DFT results

TPSS gives SrPdSi2Ge (C2) (remark: doubtful: it includes the strain energy of another functional's geometry) a formation energy referenced to the I4mm phases of SrPdSi3 and SrPdGe3 of 13.85 meV atom⁻¹.